{"formula": "isolated neutral Mg–Ti diatomic system", "case": "Ti → Mg (at rest), vs. E_lab, classical scattering on the repulsive part of V(r), lowest state found", "xc": "scalar-relativistic r2SCAN", "remark": "not checked against measurements", "nuclear stopping cross section at 297 eV [eV Å²]": 410, "nuclear stopping cross section at 891 eV [eV Å²]": 648, "nuclear stopping cross section at 2969 eV [eV Å²]": 962, "nuclear stopping cross section at 8908 eV [eV Å²]": 1280}